{"compound": "Na2AuGaF6", "space_group": "C2/m", "system": "+1% biaxial strain in the (100) plane", "method": "M05-2X", "calculated smallest valence-to-conduction band gap at the same k-point [eV]": 8.380}